Compound	Space group	System	Method	Remark	Formation enthalpy [eV]
Hg<sub>3</sub>Zn<sub>2</sub>Se<sub>5</sub>	Cm	neutral vacancy on the Zn sublattice (V<sub>Zn</sub>) (site 1 of 2), 30 atoms per supercell, pure elements as reference	PET-MAD-S 1.6 (machine-learned potential)	-	2.92
Sn6Ge9Si	Cm	neutral Sn vacancy (site 1 of 6), 32-atom cell, from the pure elements	BEEF-vdW	doubtful: it includes the strain energy of another functional's geometry	0.11
TaNbC2	R3m	neutral C vacancy (site 1 of 2), 28-atom cell, from the pure elements	PBEsol	-	1.74
Lu<sub>2</sub>TiO<sub>5</sub>	C2/c	neutral vacancy on the Lu sublattice (V<sub>Lu</sub>), 32 atoms per supercell, pure elements as reference	PBEsol	doubtful: the cell isn't fully relaxed	12.46
Mg<sub>4</sub>Rh<sub>3</sub>Ni	R-3m	neutral vacancy on the Mg sublattice (V<sub>Mg</sub>) (next to 3 Ni and 5 Rh), 32 atoms per supercell, pure elements as reference	HSE06	doubtful: it includes the strain energy of another functional's geometry	3.61
Sn<sub>2</sub>Pt<sub>2</sub>SSe<sub>7</sub>	P1	neutral S-on-Sn antisite defect (S<sub>Sn</sub>), 36 atoms per supercell, pure elements as reference	PET-OMAD-S (machine-learned potential)	doubtful: it includes the strain energy of another functional's geometry	2.14
HfTiN<sub>2</sub>	R3m	neutral vacancy on the N sublattice (V<sub>N</sub>) (next to 3 Hf and 1 Ti), 28 atoms per supercell, pure elements as reference	PBEsol	-	3.79
NaInGe	F-43m	neutral vacancy on the Ge sublattice (V<sub>Ge</sub>), 24 atoms per supercell, pure elements as reference	PBEsol	-	0.47
La<sub>2</sub>RuN<sub>3</sub>	Immm	neutral vacancy on the La sublattice (V<sub>La</sub>), 30 atoms per supercell, pure elements as reference	PET-OMAD-S (machine-learned potential)	-	5.97
half-Heusler TiFeTe	-	neutral Te-on-Fe antisite defect (Te<sub>Fe</sub>), 48 atoms per supercell, pure elements as reference	HSE06	-	6.64
InHBr	C2/m	neutral interstitial In (In<sub>i</sub>), 36 atoms per supercell, pure elements as reference	LDA	doubtful: it includes the strain energy of another functional's geometry	1.01
Fe<sub>9</sub>Co<sub>2</sub>Pt	P4/mmm	neutral vacancy on the Co sublattice (V<sub>Co</sub>), 24 atoms per supercell, pure elements as reference	PET-OMat-S (machine-learned potential)	-	2.03
POF	P2<sub>1</sub>	neutral vacancy on the F sublattice (V<sub>F</sub>), 36 atoms per supercell, pure elements as reference	r2SCAN+D3(BJ)	-	4.69
FrLiMgTe<sub>2</sub>	I-4m2	neutral Mg-on-Li antisite defect (Mg<sub>Li</sub>), 25 atoms per supercell, pure elements as reference	r2SCAN	-	2.11
Ca<sub>2</sub>Rh<sub>3</sub>P	R-3m	neutral Ca-on-Rh antisite defect (Ca<sub>Rh</sub>), 24 atoms per supercell, pure elements as reference	WC	doubtful: it includes the strain energy of another functional's geometry	1.76
ScSb<sub>3</sub>Se<sub>6</sub>	P1	neutral Sc-on-Sb antisite defect (Sc<sub>Sb</sub>) (site 3 of 3), 30 atoms per supercell, pure elements as reference	HSE06+D3(BJ)	doubtful: it includes the strain energy of another functional's geometry	-4.27
TaVB3	Cmcm	neutral B-on-V antisite, 50-atom cell, from the pure elements	HSE06	doubtful: it includes the strain energy of another functional's geometry	5.16
Rb<sub>2</sub>SiH<sub>5</sub>F	I4mm	neutral vacancy on the Rb sublattice (V<sub>Rb</sub>), 36 atoms per supercell, pure elements as reference	r2SCAN	-	3.92
Zr<sub>3</sub>IrN	Cmcm	neutral vacancy on the Zr sublattice (V<sub>Zr</sub>) (15-fold site), 30 atoms per supercell, pure elements as reference	PET-MAD-S 1.6 (machine-learned potential)	-	3.75
SiGe<sub>3</sub>C<sub>4</sub>	Cm	neutral Ge-on-C antisite defect (Ge<sub>C</sub>) (site 2 of 4), 32 atoms per supercell, pure elements as reference	r2SCAN	-	4.15
Zn5SSe2Te2	Cm	neutral Zn vacancy (next to 1 S and 3 Se), 30-atom cell, from the pure elements	SevenNet-0 (machine-learned potential)	-	1.90
InGa<sub>3</sub>As<sub>3</sub>Sb	Pm	neutral vacancy on the As sublattice (V<sub>As</sub>) (next to 3 Ga and 1 In), 32 atoms per supercell, pure elements as reference	MS1	doubtful: it includes the strain energy of another functional's geometry	2.83
Sc<sub>7</sub>AlN<sub>8</sub>	P2/m	neutral vacancy on the N sublattice (V<sub>N</sub>) (site 1 of 4), 32 atoms per supercell, pure elements as reference	r2SCAN	-	4.25
Th7Te12	P-6	neutral Te vacancy (site 3 of 4), 38-atom cell, Te-rich	r2SCAN	-	3.21